DFT results

| Crystal | Symmetry | Method | Result |
|---|---|---|---|
| LaGdO2Te | No. 107 | r2SCAN | Neel temperature 3.1 K; mean field temperature 7.9 K; Curie Weiss temperature -7.8 K; magnon bandwidth 0.61 meV; fastest magnon speed 0.24 km/s |
| CsFeBP3O11 | No. 62 | r²SCAN+U | Neel temperature 37 K; mean field temperature 57 K; Curie Weiss temperature -61 K; magnon bandwidth 6.1 meV; fastest magnon speed 4.6 km/s; slowest magnon speed 2.3 km/s |